Simulation summary

gas-phase reaction Hf(N(CH3)2)3Cp + cyclo[CH2SiH2CH2SiH2] → Hf(CH2SiH2CH2SiH2N(CH3)2)(N(CH3)2)2Cp, second reactant: a molecular model of a carbosilane ring of two Si; surface modeled: a low-k organosilicate | PW6B95-D3(BJ)//ωB97X-D3(BJ) (remark: not checked against measurements) | 298 K reaction enthalpy -66.2 kJ/mol
bare W(110), reaction [S]* + AlMe2(OiPr) → Me* + [S]AlMe(OiPr)* (AlMe2(OiPr) = isopropoxodimethylaluminium) at a full inhibitor layer of butanethiol (bound by BuSH → C4H9* + S* + ½ H2; 2.7 per nm²), 1.48 nm² cell | optB88-vdW//r2SCAN+rVV10 (remark: not checked against measurements; the separated products may be too high) | ΔE, separated reactants → separated products 3.86 eV
HNMe2 adsorbed on bare Ge(100), with buckled dimers (p(2×2)), molecularly adsorbed at 0.78 per nm² | r2SCAN+rVV10 | surface preparation energy (distortion to the adsorption geometry) 0.13 eV | ΔE_def of the adsorbate 0.04 eV | interaction energy of adsorbate and substrate frozen in their adsorbed geometries -1.80 eV | ΔEc,nl on adsorption (nonlocal dispersion term) -0.28 eV
180° ferroelectric domain wall lying in the (213̄0) plane of wurtzite CuI, IDB* domain wall, kink-to-kink distance 2½ cells, elementary step carried by the kinks already present | HSE06 on r2SCAN+rVV10 geometries (remark: not checked against measurements; small changes of the gap are unreliable) | calculated Eg (of a single domain, on the supercell's k-mesh) 2.63 eV | calculated Eg (with the walls, on the supercell's k-mesh) 2.58 eV | E_VBM − E_VBM(single domain) -0.04 eV | ΔE_CBM (vs. single domain) -0.09 eV
bare non-crystalline InGaZnO₄, surface Ga atom (bonded to 3 O, and to N of the adsorbate; 1.8 Å below the adsorbate-free surface's top heavy atom; one of 2 alike) beside the adsorbed product of the step Ta(NMe2)5 → Ta(NMe2)4* + NMe2*, adsorbed at a surface density of 0.86 × 10¹⁴ per cm² | r2SCAN on r2SCAN+rVV10 geometries (remark: one small patch, and a learned potential made the glass; the product may have lower forms) | atoms-in-molecules (AIM) charge on Ga in the ground state 1.83 e | QTAIM charge of Ga in the presence of the core hole, including the hole's charge 2.18 e | spread of the Ga 2p3/2 initial-state shifts across like atoms (highest minus lowest) 0.29 eV
gas-phase reaction ZnCl(NEt2) → ZnCl(NHEt) + C2H4 | PBE0-D3(BJ) | absolute value of the TS imaginary frequency 1084 cm⁻¹ | C···H separation in the TS structure for the bond undergoing scission 1.703 angstrom | N···C separation in the TS structure for the bond undergoing scission 1.550 angstrom | length of the incipient N-H bond at the first-order saddle point 1.149 angstrom
Al(Me-amd)(CH3)2 adsorbed on Co(0001), Me-amd: N,N'-dimethylacetamidinate | optB88-vdW//rev-vdW-DF2 (remark: the same calculation in rev-vdW-DF2 missed its lab check) | adsorption energy, with more negative values meaning stronger binding -1.74 eV | E_f (vs. Al(s), CH₄(g), NH₃(g), H₂(g)) 2.56 eV
bare (111)-oriented copper surface, F atom (bonded to I, and to Cu of the surface; F-I 2.01 Å, F-surface Cu 2.27 Å; one of 2 alike) of intact adsorbed IF5, adsorbed at a surface density of 1.14 × 10¹⁴ per cm² | r2SCAN ΔSCF on r2SCAN+rVV10 geometries (remark: not checked against measurements; partly dissociated, with a bond stretched by over 18%) | F 1s CLS w.r.t. I-bound F in IF₅(g) (heavy-neighbour distance 1.83 Å, adsorbate-free surface WF added) -5.35 eV | initial-state part of the F 1s shift (relative to F bonded to I in gaseous IF5, 1.83 Å from its heavy neighbour, after adding the adsorbate-free surface's work function) -1.76 eV | final-state (screening) part of the F 1s shift (relative to F bonded to I in gaseous IF5, 1.83 Å from its heavy neighbour, after adding the adsorbate-free surface's work function) -3.59 eV
adsorbed Zr atom on Al/Zr-terminated ZrAl(001) (CrB type), ideal, unreconstructed surface | RPBE + transition-state theory with r2SCAN vibrations (remark: the same calculation in r2SCAN missed its lab check on pure metals' adatoms; its lowest form is Zr on Al's site plus Al adatom; a lower path may exist; uses lower magnetic states in which it wasn't relaxed; this ideal face wouldn't be stable in equilibrium) | lg D_defect (D in cm²/s, 300 °C, ⊥ [100]) -19.3
bare Ru(0001), C atom (in C14H17Ru; bonded to H, 2 C and Ru, and to Ru of the surface; one of 2 alike) of the adsorbed product of the step Ru(EtCp)2 → C14H17Ru* + H* (Ru(EtCp)2 dissociates at a C-H bond of an ethyl's CH3), coverage 0.99 per nm² | r2SCAN ΔSCF on r2SCAN+rVV10 geometries (remark: its lab check passed, but had no case like this; the product may have lower forms) | binding energy Eb of the carbon 1s level with respect to the Fermi energy after calibration to one experimental line 285.10 eV
metathesis reaction WCl₅(g) + SiH₃N(CH₃)₂(g) → W(N(CH₃)₂)Cl₄(g) + SiH₃Cl(g) | PBE0-D3(BJ)//ωB97X-D3(BJ) (remark: not checked against measurements; strong spin-orbit coupling is left out) | activation enthalpy at 298 K relative to the separated reactants on the doublet surface -5.4 kJ/mol
fluorinated monoclinic HfO2(-111), with 18.3 F per nm², C atom (bonded to H, O and 2 C) of intact adsorbed iPrOH, coverage 0.76 per nm² | r2SCAN ΔSCF on r2SCAN+rVV10 geometries (remark: its lab check passed, but had no case like this; the surface is metastable, as it has a lower form; a bond of the surface opens) | C 1s core-level binding energy (CLBE, from the surface's pre-adsorption vacuum level, aligned to one measured peak) 292.86 eV
dissociative electron capture by gaseous Mo(CO)₄(NH₃) to form the Mo(CO)₃(NH₃)⁻ anion and neutral CO | r2SCAN-D4//ωB97X-D3(BJ) (remark: not checked against measurements) | thermochemical threshold at 0 K 0.84 eV
gas-phase abstraction Ni(tmeda)Cl2 + H → Ni(CH3N(CH2)CH2CH2N(CH3)CH3)Cl2 + H2, tmeda: tetramethylethylenediamine | ωB97M-V//ωB97X-D3(BJ) (remark: spin-contaminated) | Eckart tunneling correction factor for the highest transition state at 100 °C 6.7 | Eckart tunneling correction factor for the highest transition state at 200 °C 2.9 | Eckart tunneling correction factor for the highest transition state at 300 °C 2 | Eckart tunneling correction factor for the highest transition state at 400 °C 1.6
lone In ad-atom directly on InAs(110), with no layer in between | transition-state theory on r2SCAN+rVV10 (remark: this method missed its lab check on barriers) | hop frequency per pathway in the easiest direction at 25 °C 8.9e+08 s⁻¹ | hop frequency per pathway in the easiest direction at 100 °C 3.9e+09 s⁻¹ | hop frequency per pathway in the easiest direction at 250 °C 2.1e+10 s⁻¹ | hop frequency per pathway in the easiest direction at 400 °C 5.2e+10 s⁻¹
bare r-SnO₂(110) (r = rutile), reaction Sn* + 2 AlCl3(g) → [2 Al in Sn's place, with 2 Cl adsorbed]* + SnCl4(g) at a top Sn atom (originally bonded to 5 O), 1.29 nm^2 surface supercell | rev-vdW-DF2//r2SCAN+rVV10 (remark: not checked against measurements; sensitive to the slab's thickness; the new atom lies far from the old one's site) | conversion reaction energy -4.49 eV
a-InGaZnO (In:Ga:Zn = 4:2:3), O atom (bonded to 1 In, 1 Ga and 2 Zn; 2.85 Å from the defect) at an O vacancy (charge 0; the missing O was bonded to 1 In and 2 Ga; nearest metals Ga at 1.5 Å, In at 1.7 Å, Ga at 2.9 Å, In at 3.0 Å and Zn at 3.2 Å) | DFT (r2SCAN) (remark: such values missed their lab check; a learned potential made the glass) | ¹⁷O C_Q 2.15 MHz | asymmetry parameter of the nuclear quadrupole interaction 0.56
TiSi₂ [Fddd, orthorhombic], point defect In_Ti, a < b < c | r2SCAN + defect scattering theory (remark: not checked against measurements) | Tr(Δρ0)/(3c) (c → 0) 38.1 μΩ cm per at.% | dρ_0,a/dc (c → 0) 38.6 μΩ cm per at.% | dρ_0,b/dc (c → 0) 37.0 μΩ cm per at.% | c-axis residual resistivity per atomic percent in the dilute limit 38.8 μΩ cm per at.%
amorphous In-Ga-Zn oxide (In:Ga:Zn = 1:4:1), Ga atom (bonded to 4 O; 2.46 Å from the defect) at an O vacancy holding two H (charge 0; as two H on metals; the missing O was bonded to 1 In and 2 Ga; nearest metals Ga at 2.1 Å, Ga at 2.4 Å, In at 2.5 Å, Ga at 2.9 Å and Ga at 3.3 Å) | DFT (r2SCAN) (remark: not checked against measurements; a learned potential made the glass; with the core hole its sign may differ) | ΔEB(Ga 1s, initial state) with respect to the pristine-film Ga average -0.20 eV | initial-state gallium 1s core-electron binding energy minus that of the same atom without the defect 0.11 eV
bare Mo(110), Ga atom (in C2H6Ga; bonded to 2 C, and to 4 Mo of the surface) of the adsorbed product of the step GaMe3 → GaMe2* + Me*, coverage 0.89 per nm² | RPBE ΔSCF on r2SCAN+rVV10 geometries (remark: its lab check passed, but had no case like this; its calibration, in a metal, may not carry over; the product may have lower forms) | binding energy Eb of the gallium 2p3/2 level with respect to the Fermi energy after calibration to one experimental line 1116.06 eV
Ge substituting for Al at the 180° domain wall on (112̄0) in wurtzite AlN, IDB in the armchair configuration, defect charge q = +1, DW area of 107 Å² per defect | HSE06 on r2SCAN+rVV10 geometries (remark: not checked against measurements; uncorrected for its images' field, which can attract the wall) | defect–domain-wall binding energy (positive = attractive) -0.008 eV | magnitude of the defect energy difference between the two domains 0.000 eV
wurtzite AlN, point defect Zn_Al, charge -1, atom: N with 3 Al at 1.84 to 1.85 Å and 1 Zn at 2.02 Å, 2.0 Å from the defect | r2SCAN ΔSCF (remark: such values missed their lab check) | ΔEB(N 1s) relative to the perfect crystal -1.05 eV | initial-state N 1s binding-energy shift with respect to the pristine crystal -0.93 eV | final-state term of the N 1s CLS (referenced to the defect-free bulk) -0.12 eV
gaseous SeHF, name: fluorohydridoselenium | ωB97M-V//ωB97X-D3(BJ) (remark: not checked against measurements) | vertical ionization potential 9.91 eV | adiabatic ionisation potential (AIP) 9.81 eV | vertical electron affinity EA_v 0.06 eV | negative-ion vertical detachment energy 2.66 eV
a-WSi₂, non-spin-polarized DFT | RPBE on rescaled r2SCAN cells (remark: not checked against measurements; a learned potential made the glass) | ρ 8.75 g/cm³
the gas-phase dissociative electron attachment e⁻ + AlCl(NHMe) → Al(NHMe) + Cl⁻ | B2GP-PLYP-D3(BJ)//ωB97X-D3(BJ) (remark: not checked against measurements) | thermochemical threshold at 0 K -0.15 eV
RuAl [Pm-3m], in uniaxial strain normal to (110), lateral lattice held | DFT (r2SCAN) (remark: run without spin, though a magnetic state lies lower at the highest stress) | ΔV/V0 at 1.2% tensile strain 1.2 % | ΔV/V0 at 3% tensile strain 3.0 % | ΔV/V0 at 6% tensile strain 6.0 % | ΔV/V0 at 9% tensile strain 9.0 % | ΔV/V0 at 12% tensile strain 12.0 % | ΔV/V0 at 15% tensile strain 15.0 %
aqueous-phase [Ba(NO₃)(H₂O)₈]+, distorted capped square antiprismatic, singlet, ligand bound by 1 O; ligand, in any protonation state: nitrate | B3LYP-D4/C-PCM with no outer waters | bond length between Ba and the ligand O atom 2.879 angstrom | shortest Ba–Ow bond distance 2.807 angstrom | maximum Ba–O(water) bond length 2.988 angstrom
gaseous GaH(OEt)⁺, singlet, cation of: ethoxohydridogallium | ωB97X-D3(BJ) | E_ZPE 2.112 eV
a-Si₃N₄ surface bearing 4.3 NH₂ groups and 4.3 NH groups per nm², reaction [CHO2]* + Ru(EtCp)2 → EtCp* + [CHO2]Ru(EtCp) (Ru(EtCp)2 = bis(ethylcyclopentadienyl)ruthenium) at a full inhibitor layer of HCOOH (bound by HCOOH + NH2* → CHO2* + NH3; 4.3 per nm²), 1.16 nm² surface unit cell, gas-phase pressure of 10 Pa | transition-state theory on HSE06-D3(BJ)//r2SCAN+rVV10 (remark: not checked against measurements; a higher saddle may lie on the way; from a constrained structure, not a true saddle; its edge-sharing tetrahedra may be unusually reactive; one patch of a glass that a learned potential made; the slab has a lower form; with estimated vibrations) | log10 of the rate constant from the adsorbed state in s⁻¹ at 250 °C -30.1
4H-SiC [P6₃mc, hexagonal], point defect O_C, 4H polytype, charge +1, spin 1/2, on the hexagonal site of C, about Cs symmetry, nucleus: Si with 4 C at 1.87 to 1.89 Å, 2.89 Å from the atom with the most spin | hybrid DFT (HSE06) (remark: the isotropic part lacks core polarization) | Fermi-contact hyperfine coupling a for silicon-29 -22.9 MHz | ²⁹Si dipolar hyperfine coupling T (A∥ = a_iso + 2T) -1.95 MHz
TaSi₂ [P6₂22, hexagonal], disorder due to antisite defects, degree of long-range order η = 0.90, 1 for perfect order, 0 for a random alloy | DFT (PBEsol) | r.m.s. atomic displacement √⟨u²⟩ relative to the lattice sites 0.12 angstrom | largest principal strain against the perfect crystal at equal volume (in any cell, uncertain by up to 2 points) 0.7 %
B-Ta2O5 [C2/c], Rh on Ta's site | DD-RSH-CAM (remark: less sure for a partly filled d or f shell; a charge may not be stable) | transition level ε(2+/+) measured from the VBM 1.52 eV | transition level ε(2+/+) measured down from the CBM 4.14 eV